Relaxed structures from a DFT study of the etch step HBr(g) → Br (on 2 Zn) + H (on 1 O), with the surface's O-Zn formed, and F-Zn and O-Zn parted (HBr splitting its H-Br bond, starting over Zn and O) on fluorinated wurtzite ZnO(10-10), with 11.9 F per nm²

They can include metastable forms, forms that only their symmetry keeps from distorting, and reference structures, such as a clean host or a free molecule. Many lattices were held, and may come from another functional. Learned potentials proposed many of the starting structures, and made any amorphous part.

A slab (1 Br, 32 F, 1 H, 48 O and 64 Zn atoms), relaxed in r2SCAN+rVV10 with the first 72 atoms held:
146
Lattice="12.9027 0 0 0 10.3924 0 0 0 27.5" pbc="T T F"
F 0.228 5.084 6
F 6.679 5.086 6.001
F 0.231 10.291 6
F 6.679 10.28 6.001
F 3.348 4.795 6.56
F 9.8 4.792 6.567
F 3.35 9.99 6.565
F 9.803 9.985 6.575
Zn 5.143 0.086 7.165
Zn 11.598 0.092 7.163
Zn 5.142 5.278 7.165
Zn 11.596 5.282 7.165
Zn 1.609 5.006 7.352
Zn 8.059 5.004 7.354
Zn 1.609 10.204 7.354
Zn 8.057 10.197 7.355
O 4.894 1.881 7.752
O 11.345 1.885 7.753
O 4.891 7.072 7.755
O 11.343 7.074 7.755
F 1.657 1.815 7.924
F 8.106 1.809 7.923
F 1.655 7.01 7.924
F 8.105 7.008 7.924
Zn 6.365 2.623 8.646
Zn 12.816 2.628 8.646
O 0.067 4.546 8.565
O 6.515 4.541 8.564
Zn 6.362 7.818 8.645
Zn 12.815 7.821 8.645
O 0.065 9.74 8.562
O 6.511 9.736 8.564
Zn 3.394 2.386 8.68
Zn 9.843 2.387 8.68
Zn 3.392 7.582 8.68
Zn 9.842 7.583 8.68
F 2.96 4.326 8.984
F 9.396 4.321 8.989
F 2.952 9.521 8.988
F 9.393 9.515 8.994
Zn 0.012 5.168 10.414
Zn 6.463 5.165 10.413
Zn 0.011 10.362 10.412
Zn 6.462 10.361 10.413
O 0.014 1.943 10.505
O 6.466 1.941 10.506
O 0.015 7.141 10.506
O 6.466 7.138 10.506
O 3.229 1.921 10.573
O 9.68 1.92 10.573
O 3.228 7.118 10.574
O 9.68 7.115 10.574
Zn 3.212 5.186 10.766
Zn 9.664 5.185 10.766
Zn 3.213 10.382 10.767
Zn 9.664 10.382 10.767
Zn 1.595 2.583 11.441
Zn 4.875 2.57 11.447
Zn 8.046 2.583 11.441
Zn 11.327 2.569 11.447
Zn 1.595 7.781 11.441
Zn 4.876 7.765 11.447
Zn 8.047 7.78 11.441
Zn 11.326 7.766 11.447
O 1.552 4.545 11.519
O 4.884 4.542 11.481
O 8.002 4.544 11.52
O 11.336 4.541 11.481
O 1.551 9.742 11.519
O 4.884 9.737 11.481
O 8.002 9.741 11.52
O 11.336 9.738 11.481
O 1.619 1.935 13.305
O 4.939 1.948 13.312
O 8.053 1.967 13.33
Zn 4.923 5.195 13.324
O 1.559 7.143 13.309
O 11.34 7.135 13.338
O 4.902 7.17 13.343
O 8.007 7.152 13.317
Zn 11.378 10.374 13.347
Zn 8.013 0.005 13.373
O 11.374 1.952 13.351
Zn 1.549 5.172 13.393
Zn 8.021 5.182 13.374
Zn 11.345 5.158 13.351
Zn 1.548 10.364 13.399
Zn 4.899 10.372 13.362
Zn 9.672 7.809 14.026
Zn 9.706 2.546 14.142
Zn 3.262 2.592 14.078
O 3.257 4.543 14.137
Zn 3.217 7.801 14.064
O 9.68 4.51 14.242
O 3.225 9.742 14.239
O 9.7 9.75 14.227
O 6.46 4.558 14.337
Zn 0.082 2.547 14.42
Zn 6.478 2.58 14.413
O 12.873 4.519 14.351
Zn 0.023 7.722 14.432
Zn 6.468 7.79 14.43
O 12.885 9.701 14.383
O 6.469 9.76 14.36
F 3.581 1.791 15.862
F 3.048 6.969 15.854
F 9.472 7.062 15.865
F 9.596 1.752 15.991
Zn 3.456 5.01 16.025
Zn 9.764 5.041 16.073
Zn 3.38 10.198 16.142
Zn 9.81 10.183 16.103
Zn 12.841 0.039 16.235
Zn 6.354 0.056 16.226
O 0.31 1.877 16.19
Zn 6.284 5.259 16.183
O 0.105 7.027 16.241
O 6.554 1.968 16.251
Zn 12.872 5.061 16.257
O 6.48 7.174 16.278
F 1.752 4.277 16.545
F 8.042 4.57 16.902
F 1.659 9.553 16.898
F 8.129 9.627 16.949
O 4.852 4.467 17.084
O 11.317 9.439 17.054
O 4.877 9.703 17.108
O 11.197 5.018 17.255
Zn 4.86 2.605 17.543
Zn 1.534 7.583 17.508
Zn 7.98 7.609 17.507
Zn 7.813 2.595 17.586
Zn 11.471 7.18 17.592
Zn 1.296 2.505 17.729
Zn 5.058 7.903 17.689
H 11.326 9.813 17.96
F 3.079 2.186 18.317
F 3.263 7.419 18.314
Zn 11.351 3.376 18.354
F 9.686 7.405 18.35
F 9.458 2.869 18.474
F 0.32 4.021 18.552
F 6.331 2.43 18.821
F 0.054 7.61 18.789
F 6.59 7.682 18.858
Br 12.249 1.265 19.208

A slab (1 Br, 32 F, 1 H, 48 O and 64 Zn atoms), relaxed in r2SCAN+rVV10 with the first 72 atoms held:
146
Lattice="12.9027 0 0 0 10.3924 0 0 0 27.5" pbc="T T F"
F 0.228 5.084 6
F 6.679 5.086 6.001
F 0.231 10.291 6
F 6.679 10.28 6.001
F 3.348 4.795 6.56
F 9.8 4.792 6.567
F 3.35 9.99 6.565
F 9.803 9.985 6.575
Zn 5.143 0.086 7.165
Zn 11.598 0.092 7.163
Zn 5.142 5.278 7.165
Zn 11.596 5.282 7.165
Zn 1.609 5.006 7.352
Zn 8.059 5.004 7.354
Zn 1.609 10.204 7.354
Zn 8.057 10.197 7.355
O 4.894 1.881 7.752
O 11.345 1.885 7.753
O 4.891 7.072 7.755
O 11.343 7.074 7.755
F 1.657 1.815 7.924
F 8.106 1.809 7.923
F 1.655 7.01 7.924
F 8.105 7.008 7.924
Zn 6.365 2.623 8.646
Zn 12.816 2.628 8.646
O 0.067 4.546 8.565
O 6.515 4.541 8.564
Zn 6.362 7.818 8.645
Zn 12.815 7.821 8.645
O 0.065 9.74 8.562
O 6.511 9.736 8.564
Zn 3.394 2.386 8.68
Zn 9.843 2.387 8.68
Zn 3.392 7.582 8.68
Zn 9.842 7.583 8.68
F 2.96 4.326 8.984
F 9.396 4.321 8.989
F 2.952 9.521 8.988
F 9.393 9.515 8.994
Zn 0.012 5.168 10.414
Zn 6.463 5.165 10.413
Zn 0.011 10.362 10.412
Zn 6.462 10.361 10.413
O 0.014 1.943 10.505
O 6.466 1.941 10.506
O 0.015 7.141 10.506
O 6.466 7.138 10.506
O 3.229 1.921 10.573
O 9.68 1.92 10.573
O 3.228 7.118 10.574
O 9.68 7.115 10.574
Zn 3.212 5.186 10.766
Zn 9.664 5.185 10.766
Zn 3.213 10.382 10.767
Zn 9.664 10.382 10.767
Zn 1.595 2.583 11.441
Zn 4.875 2.57 11.447
Zn 8.046 2.583 11.441
Zn 11.327 2.569 11.447
Zn 1.595 7.781 11.441
Zn 4.876 7.765 11.447
Zn 8.047 7.78 11.441
Zn 11.326 7.766 11.447
O 1.552 4.545 11.519
O 4.884 4.542 11.481
O 8.002 4.544 11.52
O 11.336 4.541 11.481
O 1.551 9.742 11.519
O 4.884 9.737 11.481
O 8.002 9.741 11.52
O 11.336 9.738 11.481
O 1.568 1.96 13.321
O 8.005 1.952 13.311
O 11.353 1.951 13.348
O 1.546 7.139 13.304
O 4.915 7.135 13.339
O 11.355 7.149 13.347
O 8.014 7.165 13.315
Zn 4.923 10.386 13.339
O 4.896 1.965 13.352
Zn 1.586 5.172 13.393
Zn 4.911 5.153 13.359
Zn 8.035 5.198 13.37
Zn 11.374 5.174 13.351
Zn 1.57 10.386 13.376
Zn 8.012 10.379 13.391
Zn 11.348 10.365 13.351
Zn 9.673 2.602 14.043
Zn 3.222 7.772 14.013
Zn 3.221 2.589 14.108
Zn 9.685 7.788 14.07
O 9.697 4.54 14.21
O 3.257 9.715 14.167
O 9.679 9.73 14.226
O 0.016 4.536 14.347
O 3.251 4.531 14.255
O 6.484 4.534 14.33
O 0.003 9.733 14.318
Zn 0.027 2.566 14.44
Zn 6.477 2.56 14.439
Zn 0.03 7.762 14.45
Zn 6.475 7.791 14.414
O 6.447 9.767 14.39
F 9.406 1.752 15.835
F 2.983 6.971 15.81
F 2.997 1.67 15.877
F 9.432 6.927 15.856
Zn 9.882 4.974 16.108
Zn 3.415 10.101 16.055
Zn 9.847 10.195 16.121
Zn 12.815 0.025 16.179
Zn 3.421 5.032 16.16
Zn 12.823 5.205 16.218
Zn 6.439 5.265 16.155
Zn 6.315 0.028 16.271
O 0.108 1.936 16.291
O 6.51 1.949 16.299
O 0.068 7.12 16.291
O 6.559 7.188 16.266
F 1.65 9.466 16.665
F 1.683 4.413 16.877
F 8.145 4.395 16.878
F 8.106 9.659 16.929
O 11.341 4.449 17.089
O 4.954 4.625 17.093
O 11.335 9.68 17.067
O 4.83 9.639 17.17
Zn 1.647 2.397 17.522
Zn 8.103 2.398 17.476
Zn 1.632 7.596 17.529
Zn 8.086 7.648 17.496
Zn 5.143 7.771 17.646
Zn 11.621 2.659 17.684
Zn 5.223 2.833 17.68
Zn 11.607 7.885 17.656
F 3.386 7.167 18.229
F 9.835 2.131 18.272
F 3.412 2.486 18.255
F 9.814 7.42 18.289
H 3.856 10.037 18.641
F 6.743 2.553 18.846
F 0.225 7.688 18.848
F 6.682 7.706 18.832
F 0.249 2.507 18.858
Br 2.703 10.117 19.544

A slab (1 Br, 32 F, 1 H, 48 O and 64 Zn atoms), relaxed in r2SCAN+rVV10 with the first 72 atoms held:
146
Lattice="12.9027 0 0 0 10.3924 0 0 0 27.5" pbc="T T F"
F 0.228 5.084 6
F 6.679 5.086 6.001
F 0.231 10.291 6
F 6.679 10.28 6.001
F 3.348 4.795 6.56
F 9.8 4.792 6.567
F 3.35 9.99 6.565
F 9.803 9.985 6.575
Zn 5.143 0.086 7.165
Zn 11.598 0.092 7.163
Zn 5.142 5.278 7.165
Zn 11.596 5.282 7.165
Zn 1.609 5.006 7.352
Zn 8.059 5.004 7.354
Zn 1.609 10.204 7.354
Zn 8.057 10.197 7.355
O 4.894 1.881 7.752
O 11.345 1.885 7.753
O 4.891 7.072 7.755
O 11.343 7.074 7.755
F 1.657 1.815 7.924
F 8.106 1.809 7.923
F 1.655 7.01 7.924
F 8.105 7.008 7.924
Zn 6.365 2.623 8.646
Zn 12.816 2.628 8.646
O 0.067 4.546 8.565
O 6.515 4.541 8.564
Zn 6.362 7.818 8.645
Zn 12.815 7.821 8.645
O 0.065 9.74 8.562
O 6.511 9.736 8.564
Zn 3.394 2.386 8.68
Zn 9.843 2.387 8.68
Zn 3.392 7.582 8.68
Zn 9.842 7.583 8.68
F 2.96 4.326 8.984
F 9.396 4.321 8.989
F 2.952 9.521 8.988
F 9.393 9.515 8.994
Zn 0.012 5.168 10.414
Zn 6.463 5.165 10.413
Zn 0.011 10.362 10.412
Zn 6.462 10.361 10.413
O 0.014 1.943 10.505
O 6.466 1.941 10.506
O 0.015 7.141 10.506
O 6.466 7.138 10.506
O 3.229 1.921 10.573
O 9.68 1.92 10.573
O 3.228 7.118 10.574
O 9.68 7.115 10.574
Zn 3.212 5.186 10.766
Zn 9.664 5.185 10.766
Zn 3.213 10.382 10.767
Zn 9.664 10.382 10.767
Zn 1.595 2.583 11.441
Zn 4.875 2.57 11.447
Zn 8.046 2.583 11.441
Zn 11.327 2.569 11.447
Zn 1.595 7.781 11.441
Zn 4.876 7.765 11.447
Zn 8.047 7.78 11.441
Zn 11.326 7.766 11.447
O 1.552 4.545 11.519
O 4.884 4.542 11.481
O 8.002 4.544 11.52
O 11.336 4.541 11.481
O 1.551 9.742 11.519
O 4.884 9.737 11.481
O 8.002 9.741 11.52
O 11.336 9.738 11.481
O 1.563 1.956 13.318
O 4.903 1.958 13.35
O 8.015 1.959 13.313
O 11.355 1.955 13.349
O 4.906 7.148 13.346
O 11.359 7.145 13.346
O 1.558 7.152 13.311
O 8.012 7.157 13.312
Zn 4.925 10.375 13.346
Zn 11.364 10.371 13.349
Zn 1.582 5.186 13.382
Zn 4.916 5.17 13.352
Zn 8.034 5.192 13.375
Zn 11.375 5.168 13.354
Zn 1.576 10.381 13.383
Zn 8.03 10.386 13.38
Zn 3.224 7.795 14.048
Zn 3.224 2.59 14.074
Zn 9.679 2.597 14.063
Zn 9.682 7.79 14.051
O 3.249 4.532 14.221
O 9.698 4.538 14.217
O 3.258 9.737 14.2
O 9.694 9.73 14.216
O 0.023 4.533 14.346
O 6.475 4.546 14.34
O 0.008 9.743 14.337
Zn 0.028 2.56 14.443
Zn 6.481 2.574 14.427
Zn 0.029 7.77 14.439
Zn 6.479 7.774 14.428
O 6.471 9.747 14.354
F 9.436 1.73 15.849
F 2.98 6.942 15.831
F 9.422 6.95 15.844
F 2.984 1.734 15.878
Zn 3.423 5.003 16.116
Zn 9.867 5.002 16.11
Zn 3.432 10.159 16.099
Zn 9.871 10.163 16.114
Zn 6.372 0.022 16.219
Zn 12.815 0.018 16.212
Zn 6.382 5.241 16.191
Zn 12.833 5.21 16.208
O 0.083 1.935 16.3
O 6.544 1.944 16.276
O 0.08 7.126 16.282
O 6.534 7.159 16.282
F 1.673 9.507 16.706
F 1.693 4.402 16.878
F 8.133 4.412 16.884
F 8.132 9.612 16.905
O 4.905 4.501 17.08
O 11.337 4.494 17.084
O 4.888 9.69 17.118
O 11.341 9.654 17.091
Zn 1.638 2.408 17.499
Zn 8.102 2.41 17.474
Zn 1.637 7.603 17.496
Zn 8.082 7.608 17.491
Zn 5.196 2.712 17.651
Zn 11.61 2.706 17.684
Zn 5.151 7.881 17.683
Zn 11.605 7.85 17.66
F 3.403 2.245 18.313
F 9.83 2.186 18.287
F 3.38 7.308 18.265
F 9.816 7.361 18.282
F 6.72 2.505 18.834
F 0.262 2.644 18.84
F 0.238 7.665 18.843
F 6.697 7.711 18.845
H 2.913 0.778 19.627
Br 1.9 10.177 19.813

A slab (1 Br, 32 F, 1 H, 48 O and 64 Zn atoms), relaxed in r2SCAN+rVV10 with the first 72 atoms held:
146
Lattice="12.9027 0 0 0 10.3924 0 0 0 27.5" pbc="T T F"
F 0.228 5.084 6
F 6.679 5.086 6.001
F 0.231 10.291 6
F 6.679 10.28 6.001
F 3.348 4.795 6.56
F 9.8 4.792 6.567
F 3.35 9.99 6.565
F 9.803 9.985 6.575
Zn 5.143 0.086 7.165
Zn 11.598 0.092 7.163
Zn 5.142 5.278 7.165
Zn 11.596 5.282 7.165
Zn 1.609 5.006 7.352
Zn 8.059 5.004 7.354
Zn 1.609 10.204 7.354
Zn 8.057 10.197 7.355
O 4.894 1.881 7.752
O 11.345 1.885 7.753
O 4.891 7.072 7.755
O 11.343 7.074 7.755
F 1.657 1.815 7.924
F 8.106 1.809 7.923
F 1.655 7.01 7.924
F 8.105 7.008 7.924
Zn 6.365 2.623 8.646
Zn 12.816 2.628 8.646
O 0.067 4.546 8.565
O 6.515 4.541 8.564
Zn 6.362 7.818 8.645
Zn 12.815 7.821 8.645
O 0.065 9.74 8.562
O 6.511 9.736 8.564
Zn 3.394 2.386 8.68
Zn 9.843 2.387 8.68
Zn 3.392 7.582 8.68
Zn 9.842 7.583 8.68
F 2.96 4.326 8.984
F 9.396 4.321 8.989
F 2.952 9.521 8.988
F 9.393 9.515 8.994
Zn 0.012 5.168 10.414
Zn 6.463 5.165 10.413
Zn 0.011 10.362 10.412
Zn 6.462 10.361 10.413
O 0.014 1.943 10.505
O 6.466 1.941 10.506
O 0.015 7.141 10.506
O 6.466 7.138 10.506
O 3.229 1.921 10.573
O 9.68 1.92 10.573
O 3.228 7.118 10.574
O 9.68 7.115 10.574
Zn 3.212 5.186 10.766
Zn 9.664 5.185 10.766
Zn 3.213 10.382 10.767
Zn 9.664 10.382 10.767
Zn 1.595 2.583 11.441
Zn 4.875 2.57 11.447
Zn 8.046 2.583 11.441
Zn 11.327 2.569 11.447
Zn 1.595 7.781 11.441
Zn 4.876 7.765 11.447
Zn 8.047 7.78 11.441
Zn 11.326 7.766 11.447
O 1.552 4.545 11.519
O 4.884 4.542 11.481
O 8.002 4.544 11.52
O 11.336 4.541 11.481
O 1.551 9.742 11.519
O 4.884 9.737 11.481
O 8.002 9.741 11.52
O 11.336 9.738 11.481
O 1.551 1.912 13.301
O 4.944 1.943 13.327
O 11.343 1.95 13.321
O 8.026 1.974 13.328
Zn 11.384 5.194 13.329
O 8.011 7.15 13.311
O 1.56 7.171 13.338
O 11.361 7.158 13.346
Zn 11.374 10.371 13.344
Zn 8.03 0.007 13.373
Zn 1.591 5.205 13.387
Zn 4.885 5.19 13.354
Zn 8.022 5.188 13.367
O 4.86 7.166 13.368
Zn 1.585 10.326 13.4
Zn 4.921 10.355 13.361
Zn 3.235 2.508 14.019
Zn 9.677 7.815 14.011
Zn 9.69 2.591 14.057
O 3.236 4.454 14.164
O 9.715 4.542 14.222
Zn 3.197 7.85 14.184
O 9.697 9.748 14.218
O 3.277 9.802 14.249
O 0.004 4.493 14.323
O 6.467 4.562 14.341
O 6.492 9.737 14.335
Zn 0.026 2.507 14.398
Zn 6.471 2.588 14.43
Zn 6.459 7.771 14.418
O 12.887 9.764 14.366
Zn 0.036 7.78 14.49
F 2.973 6.682 15.806
F 9.447 7.001 15.834
F 9.637 1.8 15.895
F 3.117 1.894 15.889
Zn 3.442 4.762 16.073
Zn 9.765 5.073 16.055
F 1.708 8.855 16.107
Zn 9.946 10.159 16.09
Zn 6.329 0.018 16.183
Zn 12.849 5.063 16.163
Zn 6.37 5.261 16.194
Zn 0.133 0.007 16.275
O 6.568 1.933 16.271
O 12.886 2.013 16.275
O 12.795 6.961 16.282
O 6.572 7.165 16.277
Zn 3.243 10.233 16.261
F 1.663 4.363 16.912
F 8.144 4.425 16.935
F 8.179 9.653 16.874
O 4.844 9.648 17.015
O 4.941 4.475 17.088
O 11.427 9.791 17.131
O 11.218 4.432 17.156
Zn 1.641 7.36 17.4
F 1.729 0.368 17.532
Zn 8.05 2.38 17.474
Zn 8.096 7.673 17.484
Zn 11.486 2.328 17.591
Zn 1.645 2.354 17.635
Zn 11.654 7.964 17.638
Zn 5.186 2.694 17.71
Zn 5.146 7.884 17.654
H 11.183 4.813 18.048
F 3.381 7.305 18.239
F 9.866 7.348 18.246
F 9.725 2.174 18.354
F 3.439 2.363 18.41
F 0.302 7.643 18.777
F 6.709 7.774 18.824
F 6.715 2.47 18.872
Br 0.067 2.736 19.472

A slab (1 Br, 32 F, 1 H, 48 O and 64 Zn atoms), relaxed in r2SCAN+rVV10 with the first 72 atoms held:
146
Lattice="12.9027 0 0 0 10.3924 0 0 0 27.5" pbc="T T F"
F 0.228 5.084 6
F 6.679 5.086 6.001
F 0.231 10.291 6
F 6.679 10.28 6.001
F 3.348 4.795 6.56
F 9.8 4.792 6.567
F 3.35 9.99 6.565
F 9.803 9.985 6.575
Zn 5.143 0.086 7.165
Zn 11.598 0.092 7.163
Zn 5.142 5.278 7.165
Zn 11.596 5.282 7.165
Zn 1.609 5.006 7.352
Zn 8.059 5.004 7.354
Zn 1.609 10.204 7.354
Zn 8.057 10.197 7.355
O 4.894 1.881 7.752
O 11.345 1.885 7.753
O 4.891 7.072 7.755
O 11.343 7.074 7.755
F 1.657 1.815 7.924
F 8.106 1.809 7.923
F 1.655 7.01 7.924
F 8.105 7.008 7.924
Zn 6.365 2.623 8.646
Zn 12.816 2.628 8.646
O 0.067 4.546 8.565
O 6.515 4.541 8.564
Zn 6.362 7.818 8.645
Zn 12.815 7.821 8.645
O 0.065 9.74 8.562
O 6.511 9.736 8.564
Zn 3.394 2.386 8.68
Zn 9.843 2.387 8.68
Zn 3.392 7.582 8.68
Zn 9.842 7.583 8.68
F 2.96 4.326 8.984
F 9.396 4.321 8.989
F 2.952 9.521 8.988
F 9.393 9.515 8.994
Zn 0.012 5.168 10.414
Zn 6.463 5.165 10.413
Zn 0.011 10.362 10.412
Zn 6.462 10.361 10.413
O 0.014 1.943 10.505
O 6.466 1.941 10.506
O 0.015 7.141 10.506
O 6.466 7.138 10.506
O 3.229 1.921 10.573
O 9.68 1.92 10.573
O 3.228 7.118 10.574
O 9.68 7.115 10.574
Zn 3.212 5.186 10.766
Zn 9.664 5.185 10.766
Zn 3.213 10.382 10.767
Zn 9.664 10.382 10.767
Zn 1.595 2.583 11.441
Zn 4.875 2.57 11.447
Zn 8.046 2.583 11.441
Zn 11.327 2.569 11.447
Zn 1.595 7.781 11.441
Zn 4.876 7.765 11.447
Zn 8.047 7.78 11.441
Zn 11.326 7.766 11.447
O 1.552 4.545 11.519
O 4.884 4.542 11.481
O 8.002 4.544 11.52
O 11.336 4.541 11.481
O 1.551 9.742 11.519
O 4.884 9.737 11.481
O 8.002 9.741 11.52
O 11.336 9.738 11.481
O 1.568 1.925 13.315
O 4.907 1.954 13.331
O 8.006 1.96 13.312
O 11.344 1.955 13.35
Zn 4.872 5.187 13.349
Zn 8.039 5.212 13.344
Zn 11.387 5.174 13.342
O 11.36 7.143 13.335
O 1.581 7.151 13.33
O 8.024 7.173 13.31
Zn 11.331 10.373 13.346
Zn 1.603 5.18 13.406
O 4.892 7.165 13.351
Zn 1.594 10.343 13.41
Zn 4.874 10.379 13.354
Zn 8.023 10.391 13.374
Zn 9.675 2.615 14.04
Zn 3.22 2.553 14.076
Zn 3.216 7.831 14.122
Zn 9.701 7.797 14.066
O 9.688 4.553 14.182
O 9.665 9.736 14.235
O 0.023 4.493 14.306
O 3.266 4.496 14.271
O 6.469 4.505 14.259
O 12.878 9.736 14.29
O 3.281 9.768 14.32
Zn 6.467 2.537 14.422
Zn 6.477 7.838 14.364
O 6.447 9.811 14.381
Zn 0.037 2.525 14.455
Zn 0.028 7.766 14.455
F 9.338 1.745 15.818
F 3.171 1.781 15.892
F 3.104 6.888 15.859
F 9.514 6.966 15.86
Zn 6.57 5.298 15.992
Zn 9.879 5.017 16.063
Zn 9.853 10.202 16.129
Zn 6.339 0.095 16.212
Zn 3.415 4.886 16.187
Zn 12.768 5.119 16.179
O 6.65 7.207 16.187
Zn 12.855 10.384 16.19
O 0.121 1.906 16.31
O 6.452 2.028 16.34
O 12.871 7.028 16.26
F 1.57 9.124 16.303
Zn 3.248 10.203 16.304
F 1.632 4.434 16.825
F 8.153 4.389 16.84
F 8.083 9.747 16.971
O 11.343 9.659 17.046
O 11.277 4.402 17.058
O 5.048 5.051 17.127
O 4.931 9.434 17.067
Zn 8.13 2.408 17.466
Zn 5.07 7.153 17.545
Zn 1.542 7.464 17.47
Zn 8.015 7.72 17.514
Zn 1.661 2.385 17.646
Zn 11.543 7.848 17.622
Zn 11.611 2.632 17.664
Zn 5.324 3.163 17.694
H 4.822 9.683 18.001
F 3.463 3.126 18.096
F 9.838 2.038 18.259
F 3.274 7.287 18.302
F 9.726 7.5 18.308
Br 2.402 0.267 18.667
F 6.803 2.775 18.845
F 0.165 7.646 18.812
F 6.532 7.605 18.774
F 0.201 2.806 18.861

A slab (1 Br, 32 F, 1 H, 48 O and 64 Zn atoms), relaxed in r2SCAN+rVV10 with the first 72 atoms held:
146
Lattice="12.9027 0 0 0 10.3924 0 0 0 27.5" pbc="T T F"
F 0.228 5.084 6
F 6.679 5.086 6.001
F 0.231 10.291 6
F 6.679 10.28 6.001
F 3.348 4.795 6.56
F 9.8 4.792 6.567
F 3.35 9.99 6.565
F 9.803 9.985 6.575
Zn 5.143 0.086 7.165
Zn 11.598 0.092 7.163
Zn 5.142 5.278 7.165
Zn 11.596 5.282 7.165
Zn 1.609 5.006 7.352
Zn 8.059 5.004 7.354
Zn 1.609 10.204 7.354
Zn 8.057 10.197 7.355
O 4.894 1.881 7.752
O 11.345 1.885 7.753
O 4.891 7.072 7.755
O 11.343 7.074 7.755
F 1.657 1.815 7.924
F 8.106 1.809 7.923
F 1.655 7.01 7.924
F 8.105 7.008 7.924
Zn 6.365 2.623 8.646
Zn 12.816 2.628 8.646
O 0.067 4.546 8.565
O 6.515 4.541 8.564
Zn 6.362 7.818 8.645
Zn 12.815 7.821 8.645
O 0.065 9.74 8.562
O 6.511 9.736 8.564
Zn 3.394 2.386 8.68
Zn 9.843 2.387 8.68
Zn 3.392 7.582 8.68
Zn 9.842 7.583 8.68
F 2.96 4.326 8.984
F 9.396 4.321 8.989
F 2.952 9.521 8.988
F 9.393 9.515 8.994
Zn 0.012 5.168 10.414
Zn 6.463 5.165 10.413
Zn 0.011 10.362 10.412
Zn 6.462 10.361 10.413
O 0.014 1.943 10.505
O 6.466 1.941 10.506
O 0.015 7.141 10.506
O 6.466 7.138 10.506
O 3.229 1.921 10.573
O 9.68 1.92 10.573
O 3.228 7.118 10.574
O 9.68 7.115 10.574
Zn 3.212 5.186 10.766
Zn 9.664 5.185 10.766
Zn 3.213 10.382 10.767
Zn 9.664 10.382 10.767
Zn 1.595 2.583 11.441
Zn 4.875 2.57 11.447
Zn 8.046 2.583 11.441
Zn 11.327 2.569 11.447
Zn 1.595 7.781 11.441
Zn 4.876 7.765 11.447
Zn 8.047 7.78 11.441
Zn 11.326 7.766 11.447
O 1.552 4.545 11.519
O 4.884 4.542 11.481
O 8.002 4.544 11.52
O 11.336 4.541 11.481
O 1.551 9.742 11.519
O 4.884 9.737 11.481
O 8.002 9.741 11.52
O 11.336 9.738 11.481
O 1.523 1.935 13.309
O 7.995 1.958 13.316
O 11.329 1.954 13.335
Zn 11.396 5.185 13.335
O 4.931 7.144 13.311
O 8.046 7.15 13.317
O 11.416 7.156 13.339
Zn 4.944 10.387 13.334
Zn 11.357 10.378 13.345
O 4.886 1.971 13.358
Zn 1.589 5.191 13.383
Zn 4.89 5.174 13.357
Zn 8.006 5.188 13.365
O 1.593 7.165 13.359
Zn 1.543 10.35 13.408
Zn 8.022 10.386 13.373
Zn 9.721 7.77 14.021
Zn 3.185 2.552 14.083
Zn 9.662 2.576 14.051
Zn 3.265 7.811 14.107
O 3.278 9.76 14.121
O 3.239 4.5 14.23
O 9.701 4.526 14.177
O 9.689 9.714 14.213
O 0.019 4.494 14.322
O 6.463 4.54 14.335
Zn 6.458 2.571 14.442
Zn 6.478 7.781 14.399
O 6.482 9.756 14.36
O 12.847 9.808 14.429
Zn 0.008 2.51 14.459
Zn 0.068 7.819 14.493
F 3.637 6.905 15.834
F 2.788 1.662 15.856
F 9.43 1.692 15.855
F 9.732 7.027 15.869
Zn 9.859 4.997 16.015
Zn 3.476 4.91 16.134
Zn 0.06 5.166 16.146
Zn 9.769 10.116 16.081
Zn 3.371 10.152 16.068
Zn 6.31 0.018 16.232
Zn 6.405 5.258 16.175
O 6.591 7.161 16.23
F 1.734 9.079 16.167
O 6.536 1.935 16.289
O 12.793 1.999 16.338
O 0.036 7.083 16.293
Zn 0.006 0.024 16.355
F 1.731 4.31 16.798
F 8.171 4.403 16.835
O 4.829 9.617 17.044
F 8.094 9.661 17.014
O 4.977 4.527 17.134
O 11.251 9.481 17.088
O 11.318 4.892 17.165
Zn 8.109 2.416 17.445
Zn 11.322 7.059 17.544
Zn 4.861 7.756 17.514
Zn 1.59 2.309 17.634
Zn 7.841 7.657 17.621
Zn 5.232 2.739 17.728
Zn 11.615 3.002 17.672
Zn 1.274 7.834 17.748
H 11.21 9.722 18.027
F 9.877 2.358 18.243
F 3.439 2.311 18.265
F 3.054 7.366 18.257
F 9.553 7.362 18.362
Br 1.105 10.383 18.697
F 0.251 3.103 18.813
F 6.325 7.612 18.809
F 6.794 2.494 18.856
F 12.663 7.432 18.901
